## HfTiO4 (hafnium titanate) (Cm), (010) in-plane biaxial strain of +3%, no out-of-plane cell relaxation
DFT (PBE) results
energy relative to the unstrained structure: 24.11 meV/atom
mean biaxial stress (tension positive): 8.602 GPa

## rutile germanium oxide, (001) in-plane biaxial strain of +1.5%, no out-of-plane cell relaxation
DFT (r2SCAN) results
energy relative to the unstrained structure: 6.204 meV/atom
mean biaxial stress (tension positive): 7.365 GPa

## Mg3SeTe2 (Imm2), +1.5% biaxial strain in the (010) plane
CHGNet 0.3.0 (machine-learned potential) results
energy relative to the unstrained structure: 1.605 meV/atom
mean biaxial stress (tension positive): 0.559 GPa

## willemite-II trisilicon tetranitride, sheared by +2.25% between the [001] and [110] axes
PET-MAD-S 1.6 (machine-learned potential) results
energy relative to the unstrained structure: 3.272 meV/atom
shear stress: 4.913 GPa

## MgH2MoO5 (P-1), uniaxial strain ∥ [001]: +1%
DFT (PBE) results
energy relative to the unstrained structure: 0.210 meV/atom
uniaxial normal stress (compression negative): 0.835 GPa

## fluorite-type cobalt disilicide (Fm-3m), biaxially strained by -1.5% in the (111) plane
GFN1-xTB (tight binding) results
energy relative to the unstrained structure: 4.289 meV/atom
mean biaxial stress (tension positive): -3.452 GPa

## Cd2InGa3O8 (R-3m), (0001) in-plane biaxial strain of +2.4%, no out-of-plane cell relaxation
MACE-MPA-0 (machine-learned potential) results
energy relative to the unstrained structure: 13.20 meV/atom
mean biaxial stress (tension positive): 6.717 GPa

## GaN (gallium mononitride), uniaxial strain ∥ [1-100]: +1.2%
DFT (PBEsol) results
energy relative to the unstrained structure: 1.387 meV/atom
uniaxial normal stress (compression negative): 3.420 GPa

## Ru7Pt3 (Amm2), uniaxial strain ∥ [001]: -2.4%
PET-MAD-S 1.6 (machine-learned potential) results
energy relative to the unstrained structure: 9.541 meV/atom
uniaxial normal stress (compression negative): -9.099 GPa

## Cu2MnGeS4 (Pmn21), +4.5% shear strain between [001] and [100]
SevenNet-l3i5 (machine-learned potential) results
energy relative to the unstrained structure: 2.357 meV/atom
shear stress: 0.872 GPa

## InAuAl2P4 (Pmm2), uniaxial strain ∥ [010]: -1.6%
MACE-MPA-0 (machine-learned potential) results
energy relative to the unstrained structure: 1.279 meV/atom
uniaxial normal stress (compression negative): -1.137 GPa

## TaVN2 (P-6), ε = +1.5% along [1-100], all other strain components zero
PET-OMAD-S (machine-learned potential) results
energy relative to the unstrained structure: 3.246 meV/atom
uniaxial normal stress (compression negative): 6.807 GPa

## ZrNb3 (Cmmm), -1.2% biaxial strain in the (001) plane
PET-OMat-S (machine-learned potential) results
energy relative to the unstrained structure: 1.794 meV/atom
mean biaxial stress (tension positive): -1.210 GPa

## TiGeSiO6 (P2), uniaxial strain ∥ [001]: -1.2%
MACE-MPA-0 (machine-learned potential) results
energy relative to the unstrained structure: 0.521 meV/atom
uniaxial normal stress (compression negative): -0.805 GPa

## KMgScN2 (P-4m2), uniaxial strain ∥ [001]: +2.4%
AM05 results
energy relative to the unstrained structure: 2.406 meV/atom
uniaxial normal stress (compression negative): 1.644 GPa

## KBiZr2O6 (Pmm2), uniaxial strain ∥ [010]: +1.2%
MACE-MPA-0 (machine-learned potential) results
energy relative to the unstrained structure: 1.006 meV/atom
uniaxial normal stress (compression negative): 1.761 GPa